Calculated properties

DFT-PBE predicts that CaO₆Sn₂Sr in I-42m, tetragonal has an electron band mass of 0.29 mₑ.
DFT-PBE predicts that AlBaHSi in P3m1, trigonal (+1% biaxial strain in the (0001) plane) has an electron band mass of 0.28 mₑ.
DFT-PBE predicts that AsGaIn₄P₄ in Cm, monoclinic has an electron band mass of 0.04 mₑ.
optB88-vdW predicts that BaMg₂P₂ in P-3m1, trigonal (remark: doubtful: the cell isn't fully relaxed) has an electron band mass of 0.40 mₑ.
rev-vdW-DF2 gives ordered W₀.₂₅Mo₀.₇₅Te₂ in Imm2, orthorhombic (-2.4% biaxial strain in the (001) plane) an electron band mass of 0.46 mₑ.
DFT-PBE predicts that ordered Hf₀.₅Ti₀.₅O₂ in Cm, monoclinic (+3% biaxial strain in the (010) plane, other dimensions held) (remark: doubtful) has an electron band mass of 4.65 mₑ.
rev-vdW-DF2 predicts that MgO₄SnZn₂ in Cm, monoclinic has an electron band mass of 0.24 mₑ.
DFT-PBE gives AlBr₁₂Cs₄Nb in R-3m, rhombohedral (remark: doubtful: the gap is so narrow that the bands may be inverted) an electron band mass of 2.54 mₑ.
mBJ gives HfO₆Pb₂Ti in Fm-3m, cubic (+1% biaxial strain in the (001) plane) (remark: doubtful) an electron band mass of 1.18 mₑ.
DFT (LDA) gives anatase hafnium oxide (-0.5% biaxial strain in the (001) plane) an electron band mass of 0.59 mₑ.
DFT-PBE gives GaInO₃ in Cm, monoclinic (+2% uniaxial strain along [010]) an electron band mass of 0.17 mₑ.
GLLB-SC gives ZrSi5N8 in I-4 an electron band mass of 0.40 mₑ.
DFT (LDA) gives CsRb3Se6 in Cm (-3% biaxial strain in the (001) plane) an electron band mass of 0.51 mₑ.
DFT-PBEsol predicts that As₄Si₂Sr₃ in C2/c, monoclinic has an electron band mass of 0.41 mₑ.
PBE+D3 gives LiPSe₂ in Cc, monoclinic (remark: doubtful) an electron band mass of 0.39 mₑ.
PBE+D3(BJ) predicts that S₃SnSr in Pnma, orthorhombic (+4.5% uniaxial strain along [100], other dimensions held) has an electron band mass of 0.56 mₑ.
DFT (LDA) predicts that a two-dimensional crystal of molybdenum diselenide (+2.25% biaxial strain in its plane) has an electron band mass of 0.44 mₑ.
DFT (LDA) gives thallium fluoride in Fm-3m, cubic an electron band mass of 0.26 mₑ.
DFT-PBEsol gives magnesium sulfide in P6₃mc, hexagonal (-2.25% biaxial strain in the (11-20) plane, other dimensions held) an electron band mass of 0.26 mₑ.
DFT (LDA) predicts that ordered In₀.₂₅Ga₀.₇₅P in Cm, monoclinic has an electron band mass of 0.10 mₑ.
DFT-PBEsol gives AsIn₃P₂ in I-4m2, tetragonal (-1.6% biaxial strain in the (100) plane) (remark: doubtful: the gap is so narrow that the bands may be inverted) an electron band mass of 0.03 mₑ.
DFT-PBE predicts that GeO₆Si₂ in C222, orthorhombic has an electron band mass of 0.54 mₑ.
PW91 gives AgScGe2O6 in R-3 an electron band mass of 0.42 mₑ.
DFT-PBE gives ordered Sn₀.₅Si₀.₅O₂ in P2, monoclinic (+1.5% uniaxial strain along [010]) an electron band mass of 0.52 mₑ.
DFT (LDA) predicts that WMoS3Te in P3m1 has an electron band mass of 0.54 mₑ.
DFT-r2SCAN predicts that arsenopyrite iron arsenic sulfide (-3% biaxial strain in the (100) plane) (remark: doubtful) has an electron band mass of 2.19 mₑ.
DFT-PBEsol predicts that MgZn5O6 in R3 (-1% biaxial strain in the (0001) plane) has an electron band mass of 0.18 mₑ.
DFT-r2SCAN predicts that LiSbTi2S6 in R3 (remark: doubtful: the k-points may have missed a band edge, or a crossing of bands) has an electron band mass of 1.12 mₑ.
DFT-PBEsol predicts that lanthanum niobate in P-4m2, tetragonal (remark: doubtful) has an electron band mass of 0.62 mₑ.
DFT-r2SCAN gives h-boron nitride (-1% uniaxial strain along [11-20]) an electron band mass of 0.55 mₑ.
PBE+D3(BJ) predicts that tungsten disulfide in P6₃/mmc, hexagonal (-1.2% uniaxial strain along [11-20]) (remark: doubtful) has an electron band mass of 0.49 mₑ.
DFT-r2SCAN predicts that CdO₆Si₂Sn in C2/c, monoclinic (+1.2% biaxial strain in the (001) plane) has an electron band mass of 1.62 mₑ.